compound & system & method & remark & result \\
\hline
gas-phase reaction CoCp(CO)(N2) → CoCp(CO) + N2 & - & PBE0-D3(BJ) & a ground state's spin is unsure & Co-N bond length to the leaving ligand in the reactant 1.775 Å; total Wiberg-Mayer bond order to the leaving ligand 0.58; relaxed force constant of the cleaved bond, before cleavage 260 N/m; net Bader charge on the leaving group in the reactant -0.20 e; electronic dissociation energy to frozen fragments 57 kJ/mol \\
the gas-phase reaction Co(Me-amd)3 → Co(Me-amd)2 + Me-amd & Me-amd: N,N'-dimethylacetamidinato & PBE0-D3(BJ) & - & Co-N bond length to the leaving ligand in the reactant 1.931 Å; total Wiberg-Mayer bond order to the leaving ligand 0.85; net Bader charge on the leaving group in the reactant -0.45 e; electronic dissociation energy to frozen fragments 337 kJ/mol \\
gas-phase reaction CoCl2(py) → CoCl2 + pyridine & py: pyridine & PBE0-D3(BJ) & - & Co-N bond length to the leaving ligand in the reactant 2.043 Å; total Wiberg-Mayer bond order to the leaving ligand 0.30; relaxed force constant of the cleaved bond, before cleavage 127 N/m; net Bader charge on the leaving group in the reactant 0.13 e; electronic dissociation energy to frozen fragments 158 kJ/mol \\
gas-phase reaction Co(iPr-fmd)2 → Co(iPr-fmd) + iPr-fmd & iPr-fmd: N,N'-diisopropylformamidinato & PBE0-D3(BJ) & - & Co-N bond length to the leaving ligand in the reactant 2.025 Å; total Wiberg-Mayer bond order to the leaving ligand 0.68; net Bader charge on the leaving group in the reactant -0.62 e; electronic dissociation energy to frozen fragments 431 kJ/mol \\
gas-phase reaction Co(CO)2(NO)(py) → Co(CO)2(NO) + pyridine & py: pyridine & PBE0-D3(BJ) & - & Co-N bond length to the leaving ligand in the reactant 2.048 Å; total Wiberg-Mayer bond order to the leaving ligand 0.23; relaxed force constant of the cleaved bond, before cleavage 109 N/m; net Bader charge on the leaving group in the reactant 0.09 e; electronic dissociation energy to frozen fragments 124 kJ/mol \\